anisotropic Eliashberg theory in PBEsol run on PPt4RhSn (P4/mmm) finished: anisotropic Eliashberg Tc = 0.0 K
DFT (r2SCAN) run on O6Te2TlY (P2_1/c) finished: formation energy = -1.8 eV per atom
r2SCAN+rVV10 run on CaNiSi (Pnma) finished: crystallographic density Dx = 4.19 g/cm3, energy above the convex hull of competing phases = 74 meV atom⁻¹, crystal binding energy relative to isolated atoms = 4.50 eV per atom, density of states at the Fermi level = 0.57 per eV per atom
DFT (r2SCAN) run on Ca2Ga2I (P6_3/mmc) finished: crystallographic density Dx = 4.23 g/cm3, energy above the convex hull of competing phases = -28 meV atom⁻¹, crystal binding energy relative to isolated atoms = 3.20 eV per atom, density of states at the Fermi level = 0.23 per eV per atom